Calculations on Pt8Bi2Te (P4/mmm) with PET-OMAD-S (machine-learned potential) yield a volume of 18 Å³/atom.
With PBEsol, we obtain for SnAl2HfO6 (P4/mmm) a theoretical band gap Eg of 1.5 eV.
Calculations on 4H-SiC (P63mc) (+1% uniaxial strain along [0001]) with PBEsol yield a strain energy Es of 1.622 meV per atom and an applied uniaxial stress (σ > 0 for tension) of 5.264 GPa.
With PBE, we obtain for a free-standing 2D crystal of HfSSe (remark: doubtful) an average nearest-neighbour interatomic distance of 2.605 Å.
Calculations on Ba2PbSnO6 (P4/mmm) (+1.5% uniaxial strain along [100]) with PBEsol yield a strain energy Es of 1.919 meV per atom and an applied uniaxial stress (σ > 0 for tension) of 2.850 GPa.
Calculations on SnCdS2 (P4/mmm) with PBEsol yield a volume of 22 Å³/atom.
With MS2, we obtain for Co2ReGa (Fm-3m) a density of states within about 0.2 eV of the Fermi energy of 0.402 states/eV per atom, a mean magnitude of the group velocity on the Fermi surface of 2.844 10⁵ m/s, a spin polarization around the Fermi energy of 61.43 % and a maximum local spin moment of 1.401 μ_B.
Calculations on Fe5Co2Ni3 (P2/m) (-1% uniaxial strain along [010]) with PBEsol yield a net spin moment of 1.7 Bohr magnetons per atom.
Calculations on KCdSb (P4/nmm) (-3% biaxial strain in the (001) plane, other dimensions held) with PBEsol yield a strain energy Es of 13.52 meV per atom and a half-trace of the in-plane stress tensor (compression negative) of -2.267 GPa.
Calculations on Pb2HfSnO6 (P4/mmm) with r2SCAN yield a theoretical smallest valence-to-conduction band gap at the same k-point of 2.998 eV.
Calculations on Sc5InN6 (C2/m) with PBE (remark: doubtful: it includes the strain energy of another functional's geometry) yield a formation energy of -1.5 eV/atom.
With revPBE+D3(BJ), we obtain for dhcp Al (started as P63/mmc) (remark: doubtful) a mean magnitude of the group velocity on the Fermi surface of 13.28 10⁵ m/s.
With LDA, we obtain for high quartz (SiO2) a unit-cell edge length a of 5.026 Å, a c-axis length of 5.512 Å, a ρ of 2.482 g/cm³, an average nearest-neighbour interatomic distance of 1.599 Å and a smallest separation between any silicon atom and another atom of 1.599 Å. Experimentally, it has a = 5.01, c = 5.47 Å (β-quartz) and a density of 2.53 g/cm³ (β-quartz, high-temperature form).
Calculations on AlAsO4 (P3121) (on the lattice of AlPO4) with r2SCAN (remark: doubtful) yield a direction-averaged hole mass mh (harmonic mean) of 4.181 m0.
With PBEsol, we obtain for Co2PdNiGe4 (Pm) (+2% uniaxial strain along [010]) a longest center-to-vertex distance in the Ni coordination polyhedron of 2.895 Å and an average transverse strain of -0.769 %.
With PBE, we obtain for IrNi7Ge2Si6 (Pm) (+3% biaxial strain in the (001) plane) a volume of 13 Å³/atom.
Calculations on NiPtAsI (P3m1) with MACE-MPA-0 (machine-learned potential) yield a volume of 20 Å³/atom.
Calculations on elpasolite Cs2LiYCl6 (Fm-3m) (+2% uniaxial strain along [110], other dimensions held) with GLLB-SC (remark: doubtful) yield a direction-averaged hole mass mh (harmonic mean) of 1.936 m0.
With r2SCAN, we obtain for LiCuAl2 (Fm-3m) (on the lattice of LiPdAl2) (remark: without LO-TO splitting) an ω_max(Γ) of 422 cm⁻¹.
With MACE-MPA-0 (machine-learned potential), we obtain for CaYPS (P4/mmm) a volume of 23 Å³/atom.
With GW (G0W0 from PBEsol), we obtain for Ge4S2SeTe (Pm) (+3% biaxial strain in the (001) plane) a theoretical smallest valence-to-conduction band gap at the same k-point of 1.109 eV.
Calculations on 1T-HfS2 (P-3m1) with LDA (VWN) yield a theoretical smallest valence-to-conduction band gap at the same k-point of 1.626 eV.
Calculations on GdNi2 (Fd-3m) with PBEsol yield a volume of 15 Å³/atom.
With HSE06@PBE, we obtain for rutile HfO2 a theoretical band gap Eg of 5.7 eV. Measurements on HfO2 (monoclinic, P21/c) find a band gap of 5.7 eV.
Calculations on Ag2PbPBr (Cmmm) with PBE yield a formation energy of 0.1 eV/atom.
Calculations on Na2TaBiO6 (P4/mmm) with PBEsol (remark: without LO-TO splitting) yield an ω_max(Γ) of 753 cm⁻¹.
With PBE, we obtain for a free-standing 2D crystal of FeI2 (+1.2% biaxial strain in its plane) a work function φ of 5.0 eV.
Calculations on Ga2Si2O7 (Fd-3m) (at 6 GPa) with PBEsol yield a unit-cell edge length a of 9.074 Å, a ρ of 5.470 g/cm³ and an average nearest-neighbour interatomic distance of 1.809 Å.
With PBE, we obtain for a free-standing 2D crystal of ZrS2 (+1.5% uniaxial strain along a shortest lattice vector) (remark: without LO-TO splitting) an ω_max(Γ) of 329 cm⁻¹.
With LAK, we obtain for W3Mn3Pt2 (P-6m2) a density of states within about 0.2 eV of the Fermi energy of 0.809 states/eV per atom.
Calculations on ordered Mg0.2Cd0.8Te (Imm2) with PBE yield a formation energy of -0.5 eV/atom.
Calculations on MgZnGe2O6 (R3) (-1.6% uniaxial strain along [11-20]) with PBEsol yield a volume of 10 Å³/atom.